Calculated properties

Q: What does rev-vdW-DF2 with spin-orbit coupling give for a 4-layer stack of GaSe in AbbA BccB AbbA BccB stacking (stacking notation starts at the bottom, capitals mark anions) (remark: not checked against measurements)?
A: The layer 1 character of the conduction-band minimum (bottom layer = 1) is 22 %, the layer 2 character of the conduction-band minimum (bottom layer = 1) is 29 %, the layer 3 character of the conduction-band minimum (bottom layer = 1) is 29 % and the layer 4 character of the conduction-band minimum (bottom layer = 1) is 20 %.

Q: What does rev-vdW-DF2 with spin-orbit coupling give for a 4-layer stack of BN in Ab Bc Cb Bc stacking (stacking notation starts at the bottom, capitals mark anions) (remark: not checked against measurements)?
A: The layer 1 character of the conduction-band minimum (bottom layer = 1) is 8 %, the layer 2 character of the conduction-band minimum (bottom layer = 1) is 33 %, the layer 3 character of the conduction-band minimum (bottom layer = 1) is 45 % and the layer 4 character of the conduction-band minimum (bottom layer = 1) is 14 %.